formula & symmetry & functional & remark & B$_{0}$ [GPa] \\
\hline
SrCaNCl & R3m, rhombohedral & DFT (PBEsol) & - & 58 \\
palladium aluminum fluoride (PdAlF$_{6}$) & C2/m, monoclinic & rVV10 & - & 49 \\
Ba2Mn4Pb3Ge & Amm2 & MACE-MPA-0 (machine-learned potential) & not the ground state & 41 \\
AuCuInGaTe$_{3}$Se & P1, triclinic & DFT (PBEsol) & - & 55 \\
Fe3CoNi2 & Pmmm & DFT (PBEsol) & - & 199 \\
ordered In$_{0.5}$Ga$_{0.5}$Ni & P4/mmm, tetragonal & DFT (PBEsol) & - & 151 \\
Ag$_{2}$HfBr$_{5}$Cl & Cm, monoclinic & PET-OMAD-S+D3(BJ) (machine-learned potential) & - & 24 \\
intermetallic SrAlSn & P$\bar{6}$m2, hexagonal & DFT (PBEsol) & - & 43 \\
MgPtPdGe & Pmmm & MACE-MPA-0 (machine-learned potential) & - & 115 \\
In2SiBi2 & C2/m & PET-OMat-S (machine-learned potential) & - & 38 \\
ScAuTe2 & R-3m & BEEF-vdW & - & 37 \\
LaAg2Al3 & P6/mmm & DFT (PBEsol) & - & 93 \\
intermetallic MgTi$_{2}$W & P4/mmm, tetragonal & SevenNet-0 (machine-learned potential) & doubtful: it relaxed to a cell whose proportions differ from the given one's by over 8% & 93 \\
ordered AgIn$_{2.5}$Al$_{0.5}$ & I4/mmm, tetragonal & MACE-MPA-0 (machine-learned potential) & - & 47 \\
Cd6Se2TeS3 & P1 & PET-MAD-S 1.6 (machine-learned potential) & - & 51 \\
intermetallic W$_{2}$RuPt & Pmmm, orthorhombic & MACE-MPA-0 (machine-learned potential) & - & 306 \\
WVSiGe$_{3}$ & Amm2, orthorhombic & PET-OMat-S (machine-learned potential) & - & 154 \\
MgGa$_{2}$GeN$_{4}$ & Pmm2, orthorhombic & DFT (PBEsol) & - & 165 \\
Mo3S5Te & Cm & GFN1-xTB (tight binding) & doubtful: it relaxed to a cell whose proportions differ from the given one's by over 8% & 65 \\
scandium indium yttrium nitride (Sc$_{2}$In$_{3}$YN$_{6}$) & C2/m, monoclinic & PET-OMAD-S (machine-learned potential) & - & 178 \\
Ti$_{2}$N$_{2}$O & Cmc2$_{1}$, orthorhombic & GAM & - & 96 \\
TaMnFeSn & F-43m & HISS & - & 247 \\
yttrium lithium oxide (YLiO$_{2}$) & R$\bar{3}$m, rhombohedral & MACE-MPA-0 (machine-learned potential) & - & 93 \\
intermetallic BaAgGa$_{3}$ & I4mm, tetragonal & PET-OMAD-S (machine-learned potential) & - & 54 \\
WZr$_{3}$Si$_{3}$Ge & Pm, monoclinic & DFT (PBEsol) & - & 163 \\
iron manganese oxide (FeMnO$_{3}$) & R$\bar{3}$, rhombohedral & DFT (PBEsol) & - & 183 \\
FeCoS2 & P-4m2 & rVV10 & - & 56 \\
Cu$_{3}$TaS$_{3}$Te & R3m, rhombohedral & DFT (PBEsol) & - & 45 \\
Cs$_{2}$MgIBr$_{3}$ & Immm, orthorhombic & PET-OMAD-S (machine-learned potential) & - & 16 \\
intermetallic MgLaPd$_{2}$Al & I$\bar{4}$m2, tetragonal & hybrid DFT (HSE06) & - & 85 \\
intermetallic MnCoNiCd & F$\bar{4}$3m, cubic & hybrid DFT (HSE06) & - & 36 \\
InAlBSb$_{3}$ & Cm, monoclinic & DFT (PBEsol) & - & 60 \\